Computed values

compound	symmetry	system	experiment	functional	remark	formation energy [eV/atom]
HfZr<sub>2</sub>TiS<sub>8</sub>	C222	-	-	WC	-	-1.49
GeSb<sub>2</sub>Se<sub>2</sub>Te<sub>2</sub>	R3m	-	-	PET-OMAD-S (machine-learned potential)	doubtful: it includes the strain energy of another functional's geometry	-0.03
Ti<sub>4</sub>NbN<sub>5</sub>	R-3m	-	-	SevenNet-0 (machine-learned potential)	-	-1.63
AlYO3	P3m1	-	AlYO3 (perovskite, Pnma): formation enthalpy -1813.4 kJ/mol, or -3.7589 eV/atom (298 K)	GGA-PBE	doubtful: it includes the strain energy of another functional's geometry	-3.01
tetragonal SnO	-	-	formation enthalpy -285.8 kJ/mol, or -1.481 eV/atom (298 K)	vdW-DF-cx	doubtful: it includes the strain energy of another functional's geometry	-1.48
HfMoCN	P3m1	-	-	GGA-PBEsol	-	-0.73
ordered Sn<sub>0.5</sub>Ge<sub>0.25</sub>Si<sub>0.25</sub>	R3m	-	-	optB88-vdW	doubtful: it includes the strain energy of another functional's geometry	0.11
BiSbBr6	R3	sheet, 1 layer	-	PBE+D3(BJ)	-	-0.84